First-principles data

When Th4Cr2Co2Si6CSe2 (I4/mmm) is calculated with DFT (r2SCAN) (remark: the magnetic order is undecided), the largest atomic moment is 1.67 μB, the magnetisation is 0.14 T, the size of the spin polarisation at Fermi level is 24 % and the lead of parallel spins over the best other order is 1 meV per magnetic atom.

We ran r2SCAN with HSE06 band edges on Ti₃SiC₂ on CdSe(101̄0) (remark: this method failed a lab check: a barrier's change between two contacts on one III–V crystal; this method failed a lab check: a barrier's change between two nitrides or other such compounds on Si or Ge) and found that its electron barrier is -0.323 eV and its hole barrier is 1.74 eV.

We ran r2SCAN+rVV10 with HSE06 band edges on P-62m Pd2Si(0001) on P63mc ZnO(0001)A (remark: this method failed a lab check: a barrier's change between two metals on one substrate) and found that its electron barrier is 0.362 eV and its hole barrier is 2.16 eV.

When a film of orthorhombic BaCl₂(001) on orthorhombic BaSi₂O₅(100) is calculated with r2SCAN+rVV10 with HSE06 band edges, the valence offset (film less substrate) is 0.0860 eV and the conduction offset (film less substrate) is -0.344 eV.

We ran HSE06+SOC on CdS0.5625Te0.4375/Zn0.375Cd0.625Se0.6875Te0.3125 on ZnTe(001) and found that its electron barrier from the first layer into the second is 0.0730 eV, its hole barrier from the first layer into the second is -0.0376 eV, its calculated first layer's gap is 1.29 eV and its calculated second layer's gap is 1.33 eV.

When CsK2YNb2O8 (P-3m1) is calculated with G0W0 with spin-orbit coupling, the calculated band gap is 6.87 eV.

We ran r2SCAN+rVV10 on fcc Al(110)/cubic SiGe(110) (remark: this method failed a lab check: work of separation) and found that its work of separation is 1.81 J/m².

We ran r2SCAN+rVV10 with HSE06 band edges on a film of orthorhombic CaSO₄(010) on tetragonal HfO₂(001), coincidence cell 3 and found that its valence offset (film less substrate) is 0.0399 eV and its conduction offset (film less substrate) is 1.95 eV.

When a film of orthorhombic YF₃(010) on cubic BaF₂(110) is calculated with r2SCAN+rVV10 with HSE06 band edges, the valence offset (film less substrate) is 0.0500 eV and the conduction offset (film less substrate) is 1.53 eV.

We ran r2SCAN+rVV10 with HSE06 band edges on a film of orthorhombic KNbO₃(010) on cubic BaSnO₃(110), coincidence cell 2 and found that its valence offset (film less substrate) is 0.108 eV and its conduction offset (film less substrate) is 0.814 eV.

We ran r2SCAN+rVV10 with HSE06 band edges on a film of cubic KMgF₃(100) on cubic AlP(110), coincidence cell 2 and found that its valence offset (film less substrate) is -5.29 eV and its conduction offset (film less substrate) is 2.24 eV.

We ran r2SCAN+rVV10 on tetragonal ZnSnP₂(100)/tetragonal Sr₂TiO₄(001) and found that its work of separation is 0.345 J/m², its shortest distance across is 1.66 Å and its interface dipole is 3.23 eV.

When P4/mmm Sr2Nb5O9(001) on Fm-3m CaO(100) is calculated with r2SCAN+rVV10 with HSE06 band edges (remark: this method failed a lab check: a barrier's change between two metals on one substrate), the electron barrier is 2.34 eV and the hole barrier is 2.97 eV.

When cubic CaS(100)/tetragonal LaOF(100), coincidence cell 3 is calculated with r2SCAN+rVV10, the work of separation is 1.07 J/m², the shortest distance across is 2.43 Å and the interface dipole is 1.70 eV.

When fluorite CaF₂(111)/rhombohedral NaLuS₂(0001) is calculated with r2SCAN+rVV10, the work of separation is 0.472 J/m², the shortest distance across is 2.41 Å and the interface dipole is 1.15 eV.

When cubic NaCl(100)/tetragonal LaCuOSe(102) is calculated with r2SCAN+rVV10, the work of separation is 0.636 J/m², the shortest distance across is 2.29 Å and the interface dipole is -0.543 eV.

We ran r2SCAN+rVV10 on Ccce AuSn4(010) on Fm-3m CaS(100) (remark: this method failed a lab check: work of separation) and found that its work of separation is 0.596 J/m².

We ran r2SCAN+rVV10 with HSE06 band edges on P6422 TaSi2(10-10) on P42/mnm SnO2(100) (remark: this method failed a lab check: a barrier's change between two metals on one substrate) and found that its electron barrier is 0.0260 eV and its hole barrier is 2.83 eV.

When Mg2Pd2Si (C2/c) is calculated with DFT (r2SCAN), the density is 5.74 g/cm³, the energy above competing phases is 32 meV/atom, the cohesive energy is 3.87 eV/atom and the states at Fermi level is 0.31 per eV per atom.

When wolframite NiWO₄(120) contacted by fcc Pt(111) is calculated with r2SCAN+rVV10 with HSE06 band edges (remark: this method failed a lab check: a barrier's change between two metals on one substrate), the electron barrier is 1.31 eV and the hole barrier is 2.58 eV.

We ran r2SCAN+rVV10 with HSE06 band edges on a film of tetragonal Ca₄As₂O(001) on rhombohedral MgCN₂(011̄2) and found that its valence offset (film less substrate) is 2.66 eV and its conduction offset (film less substrate) is -0.510 eV.

When CaSi on Si(110), with segregated As is calculated with DFT (r2SCAN), the interface energy is 0.352 J/m².

We ran HSE06+SOC on GaAs₀.₃₁₂₅Sb₀.₆₈₇₅/In₀.₁₈₇₅Al₀.₈₁₂₅As, pseudomorphic on In₀.₂₅Ga₀.₇₅As(001) and found that its electron barrier from the first layer into the second is 0.00845 eV, its hole barrier from the first layer into the second is 1.21 eV, its calculated first layer's gap is 0.727 eV and its calculated second layer's gap is 1.95 eV.

We ran r2SCAN+rVV10 on Pm-3m BaZrO3(100) on F-43m TiCoSb(100), fit 2 and found that its work of separation is 1.81 J/m², its shortest distance across is 1.87 Å and its interface dipole is -0.809 eV.

When hexagonal MoS₂(0001)/β-NaN₃(112̄0) is calculated with r2SCAN+rVV10, the work of separation is 0.223 J/m², the shortest distance across is 3.10 Å and the interface dipole is 0.0460 eV.

We ran r2SCAN+rVV10 with HSE06 band edges on a film of hexagonal BeO(101̄0) on orthorhombic YAlO₃(110), coincidence cell 2 and found that its valence offset (film less substrate) is 0.863 eV and its conduction offset (film less substrate) is 3.10 eV.

We ran r2SCAN+rVV10 on W(110) on Nb2O5(110) (B-type pentoxide structure) (remark: this method failed a lab check: a work of adhesion's change between two substrates) and found that its work of separation is 1.77 J/m², its work of adhesion (at most twice the metal's surface energy) is 1.77 J/m² and its contact angle is 123 degrees.

When fcc Ag(100)/bcc W(100), coincidence cell 2 is calculated with r2SCAN+rVV10, the work of separation is 2.74 J/m², the shortest distance across is 2.70 Å and the contact potential is -0.142 eV.

We ran r2SCAN+rVV10 on cubic GaAs(110)/rhombohedral BaTiO₃(112̄0) and found that its work of separation is 1.15 J/m², its shortest distance across is 1.97 Å and its interface dipole is 1.70 eV.

When Fm-3m NaF(100) on Fm-3m Tl2PtCl6(100) is calculated with r2SCAN+rVV10 with HSE06 band edges, the valence offset (film less substrate) is -1.42 eV and the conduction offset (film less substrate) is 4.86 eV.

We ran r2SCAN+rVV10 with HSE06 band edges on WTe₂/PtSTe bilayer and found that its electron barrier from the lower sheet into the upper is 0.143 eV.

We ran r2SCAN+rVV10 on Pbcn W2C(010) on P63/mmc LiNbO2(0001) (remark: this method failed a lab check: work of separation) and found that its work of separation is 1.21 J/m².